{"formula": "hexagonal Rh3W", "sg": "#194", "xc": "HSE06", "heat of formation [eV atom⁻¹]": -0.35}